{"compound": "Zn₂LaCa", "space_group": "No. 225", "method": "r2SCAN", "absorption of a small sphere in water (400 to 700 nm) [μm²/μm³]": 27, "absorption of a small sphere in water (700 to 1350 nm) [μm²/μm³]": 7.2}
{"compound": "Y₄Sb₂PSe", "space_group": "No. 10", "method": "r²SCAN+rVV10", "absorption of a small sphere in water (400 to 700 nm) [μm²/μm³]": 11, "absorption of a small sphere in water (700 to 1350 nm) [μm²/μm³]": 7.1}
{"compound": "InZnIrCa", "space_group": "No. 12", "method": "r2SCAN", "absorption of a small sphere in water (400 to 700 nm) [μm²/μm³]": 19, "absorption of a small sphere in water (700 to 1350 nm) [μm²/μm³]": 6.1}
{"compound": "In₂Rh₃Ba", "space_group": "No. 191", "method": "r2SCAN", "absorption of a small sphere in water (400 to 700 nm) [μm²/μm³]": 25, "absorption of a small sphere in water (700 to 1350 nm) [μm²/μm³]": 6.9}
{"compound": "NiHf₄Si", "space_group": "No. 97", "method": "r2SCAN", "absorption of a small sphere in water (400 to 700 nm) [μm²/μm³]": 18, "absorption of a small sphere in water (700 to 1350 nm) [μm²/μm³]": 4.4}
{"compound": "InTi₄PN₂", "space_group": "No. 187", "method": "r2SCAN", "absorption of a small sphere in water (400 to 700 nm) [μm²/μm³]": 14, "absorption of a small sphere in water (700 to 1350 nm) [μm²/μm³]": 5.1}
{"compound": "CsMg4Pb2", "space_group": "R-3m", "method": "r2SCAN", "absorption of a small sphere in water (400 to 700 nm) [μm²/μm³]": 12, "absorption of a small sphere in water (700 to 1350 nm) [μm²/μm³]": 3.2}
{"compound": "Pt₆RhNi", "space_group": "No. 123", "method": "r2SCAN", "absorption of a small sphere in water (400 to 700 nm) [μm²/μm³]": 11, "absorption of a small sphere in water (700 to 1350 nm) [μm²/μm³]": 2.3}
{"compound": "AlCu₇La₂", "space_group": "No. 115", "method": "r2SCAN", "absorption of a small sphere in water (400 to 700 nm) [μm²/μm³]": 22, "absorption of a small sphere in water (700 to 1350 nm) [μm²/μm³]": 3.8}
{"compound": "SnPt₅Sc₆", "space_group": "No. 10", "method": "r2SCAN", "absorption of a small sphere in water (400 to 700 nm) [μm²/μm³]": 24, "absorption of a small sphere in water (700 to 1350 nm) [μm²/μm³]": 6.8}
{"compound": "Mg₂Ca₅", "space_group": "No. 166", "method": "r2SCAN", "absorption of a small sphere in water (400 to 700 nm) [μm²/μm³]": 60, "absorption of a small sphere in water (700 to 1350 nm) [μm²/μm³]": 4.9}
{"compound": "AlInNi₂La₂", "space_group": "No. 8", "method": "r2SCAN", "absorption of a small sphere in water (400 to 700 nm) [μm²/μm³]": 15, "absorption of a small sphere in water (700 to 1350 nm) [μm²/μm³]": 5.2}